DFT results

Compound & Space group & System & Method & Computed electronic band gap [eV] & measured \\
\hline
ZrS2 & Fd-3m & - & GGA-PBEsol & 0.3 & ZrS2 (P-3m1): band gap = 1.7 eV \\
cubic KTaO₃ & - & - & PBE0@PBE & 4.6 & band gap = 3.5 eV (n-type) \\
cubic BaTiO₃ & - & under 3 GPa pressure & GW (G0W0 from PBE) & 3.1 & BaTiO3 (Pm-3m) at ambient pressure: band gap = 3.41 eV (thermal gap from high-temperature equilibrium conductivity (above 600 C), conductivity minimum vs PO2) \\
hexagonal DyH3O3 & P63/m & - & GGA-PBE & 0.4 & - \\
Ge₂Bi₂Te₅ & No. 8 & +0.8% biaxial strain parallel to (001) & GGA-PBE & 0.2 & - \\
Ni₃Zn₂Ga & No. 123 & - & GGA-PBEsol & 0.0 & - \\
PdAgCuIn & No. 156 & - & RPBE & 0.0 & - \\
HfSn₂Se₆ & No. 164 & - & HSE & 1.1 & - \\